DFT results

| formula | system | theory | remark | initial-state contribution to the In 1s binding energy shift from the average over In atoms in the defect-free film [eV] | initial-state In 1s core-level binding energy shift relative to the same atom in the defect-free structure [eV] |
|---|---|---|---|---|---|
| InGaZnO4 in the amorphous phase | In atom (bonded to 5 O; 3.87 Å from the defect) at interstitial H (charge -1; as H on metal; nearest metals Ga at 1.7 Å, Zn at 1.7 Å, Ga at 3.0 Å, In at 3.3 Å and Ga at 3.4 Å) | r2SCAN | not checked against measurements; a learned potential made the glass; the structure isn't a minimum in HSE06; usually not the lowest form at this charge; without the cell's charged background, about 0.2 eV higher per unit of positive charge; with the core hole its sign may differ | 0.60 | 0.13 |